Simulation summary

(benzene)(1,3-cyclohexadiene)ruthenium adsorbed on β-Si3N4(0001) with 6.0 NH2 and 6.0 NH per nm², coverage 0.67 per nm², intact
functional: r2SCAN+rVV10
shortest nonbonded distance from adsorbate Ru to surface H: 3.24 Å
largest change in Ru-C bond length on adsorption: -0.033 Å
largest change in C-C bond length on adsorption: -0.015 Å

O interstitial in 4:1:1 (In:Ga:Zn) amorphous In-Ga-Zn oxide, at a site where it rests at charge 0 as a peroxide ion, with O bonded to Ga at 1.94 Å, Zn at 2.11 Å, In at 2.47 Å, and O bonded to In at 2.25 Å, In at 2.29 Å, Fermi level at the conduction band minimum, against ½O2
functional: r²SCAN
remark: a learned potential made the glass; not checked against measurements, and a related check on crystals missed; a single hole may be bound too weakly; one site in one model
formation energy (charge -1): 0.05 eV

free pair of neutral tellurium and tantalum atoms, lowest electronic state found, spin-unrestricted
functional: scalar-relativistic Hartree-Fock
remark: unlike r2SCAN's
net number of unpaired spins (0.4 Å apart): 3
net number of unpaired spins (0.5 Å apart): 1
net number of unpaired spins (1.3 Å apart): 5
net number of unpaired spins (1.8 Å apart): 3
net number of unpaired spins (2 Å apart): 3
net number of unpaired spins (2.2 Å apart): 3

wurtzite InN, tantalum at the indium position, with chemical potentials relative to the elements of -3.05 eV for Ta and 0 eV for In
functional: r2SCAN with HSE06 band edges + a hydrogenic model with r2SCAN's band mass
remark: an unsure finite-size correction; not checked against measurements
formation energy with Fermi level at valence band top (charge +1): -1.99 eV
formation energy with Fermi level at valence band top (charge 0): -1.32 eV

B–H bond scission of BH* to B* + H* over Mo(321)
functional: harmonic transition-state theory on RPBE//rev-vdW-DF2
log10 of the forward rate constant in s⁻¹ (200 °C): 9.5
log10 of the forward rate constant in s⁻¹ (300 °C): 10.1
log10 of the forward rate constant in s⁻¹ (400 °C): 10.6
log10 of the backward rate constant in s⁻¹ (300 °C, per site at unit coverages): 9.4

uncovered (110) surface of SnO2 in the rutile structure, reaction Sn* + HfCl4(g) → [1 Hf in Sn's place]* + SnCl4(g) at a top Sn atom (originally bonded to 5 O), 1.29 nm² cell
functional: RPBE//r2SCAN+rVV10
remark: not checked against measurements; sensitive to the slab's thickness
reaction energy of the conversion: -0.93 eV

α-cristobalite SiO2(101) with 4.9 single silanols per nm², reaction O-H* + SiMe2(NMe2)2 → O-SiMe2(NMe2)* + HNMe2 (first ligand exchange), 1.63 nm² cell
functional: ωB97M-V//r2SCAN+rVV10 with a CCSD(T) cluster correction
remark: r2SCAN+rVV10 missed its lab check on barriers; a higher saddle may lie on the way; includes a rearrangement after desorption
overall barrier (largest rise from any state to a later one, desorption included): 0.48 eV

HfZrO4 [Pc, monoclinic], lanthanum at the zirconium position, polar orthorhombic phase, Hf and Zr in alternate (001) planes, charge +1, spin 1, about C1 symmetry, nucleus: O with 1 O at 2.08 Å, 2 Hf at 2.20 to 2.31 Å and 2 Zr at 2.22 to 2.27 Å, 6.4 Å from the atom with the most spin
functional: HSE
remark: a lower, rearranged state exists; the defect's images may have set the spin's place
principal ¹⁷O hyperfine value (smallest in size): -3.44 MHz
principal ¹⁷O hyperfine value (middle in size): -3.69 MHz
principal ¹⁷O hyperfine value (largest in size): -99.8 MHz
core-polarization part of the isotropic ¹⁷O hyperfine coupling: 27.5 MHz

am-Ga2O3, Ga atom (bonded to 4 O; to 5 O without the defect; 2.61 Å from the defect) at an O vacancy (charge +2; the missing O was bonded to 3 Ga; nearest metals Ga at 2.6 Å, Ga at 2.8 Å, Ga at 2.8 Å, Ga at 3.0 Å and Ga at 3.2 Å)
functional: r²SCAN
remark: not checked against measurements; a learned potential made the glass; without the cell's charged background, about 0.2 eV higher per unit of positive charge; with the core hole its sign may differ
initial-state Ga 1s binding-energy shift (relative to its element's mean in the defect-free film): 0.48 eV
initial-state Ga 1s binding-energy shift (relative to the same atom without the defect): 0.06 eV

surface reaction Rh(CH3C(CH2)CH3)F5(ads) → RhF5(ads) + CH3C(CH2)CH3(ads) on RhAl(110) with mixed Al/Rh termination
functional: harmonic transition-state theory on rev-vdW-DF2
remark: this method missed its lab check on barriers; only an estimate, as no saddle converged
log10 of the forward rate constant in s⁻¹ (200 °C): 9.8
log10 of the forward rate constant in s⁻¹ (300 °C): 10.4
log10 of the forward rate constant in s⁻¹ (400 °C): 10.9
log10 of the backward rate constant in s⁻¹ (300 °C, per site at unit coverages): 1.6

the reaction Ti(NH2)Br3* + H* → Ti(NH2)Br2* + HBr* on N/Ti-terminated TiN(100)
functional: rev-vdW-DF2
remark: this method missed its lab check; freeing the products takes more than this barrier; only an estimate, as no saddle converged; a reactant or product has no intact minimum
activation barrier from the separately adsorbed reactants: 2.09 eV

clean (0001)-oriented α-Al2O3 surface, O atom (in C3H5O2; bonded to C, and to Al of the surface) of reacted EtCOOH (split into C3H5O2 (on Al) and H (on O)), coverage 0.73 per nm²
functional: r2SCAN ΔSCF on r2SCAN+rVV10 geometries
remark: other products may be lower
core-level O 1s binding energy (from the vacuum level of the adsorbate-free surface, calibrated to one measured line): 537.49 eV
core-level O 1s binding-energy shift (relative to the substrate's own line): 2.15 eV
initial-state part of the O 1s shift (relative to the substrate's own line): 1.39 eV
final-state (screening) part of the O 1s shift (relative to the substrate's own line): 0.76 eV

amorphous Pd78Cu6Si16 with one Pd atom replaced by Pt, mean over sites
functional: PBEsol on r2SCAN geometries
remark: not checked against measurements; a learned potential made the glass; sites were chosen for an easy hop of the host's atom
binding energy to a neighbouring Pd vacancy (positive if they attract): 0.01 eV

an adlayer of Cp on Al-terminated Al3Ti(110), 1.4 nm² cell
functional: optB88-vdW//rev-vdW-DF2
remark: not checked against measurements; the surface itself rearranges
mean formation energy per adsorbate (5.7 per nm², against CH4(g) and H2(g)): 5.96 eV

the gas-phase dissociative ionization e⁻ + GaBr3(OMe2) → GaBr3⁺ + Me2O + 2 e⁻
functional: PBE0-D3(BJ)//ωB97X-D3(BJ)
remark: not checked against measurements
thermochemical threshold energy at 0 K: 11.13 eV

freestanding GaN thin film with (0001) orientation and 3 cation layers derived from the wurtzite structure (P63mc), bare, faces named by its polarization as cut
functional: one-shot HSE06 on r2SCAN+rVV10 orbitals and geometries
remark: not checked against measurements; the film left that phase as it relaxed, and what it became depends on the search; the k-mesh can miss a band edge
ionisation energy (polarization's positive face): 6.14 eV
ionisation energy (polarization's negative face): 6.14 eV
electron affinity (polarization's positive face): 2.46 eV
electron affinity (polarization's negative face): 2.46 eV
calculated band gap (counting any surface states): 3.68 eV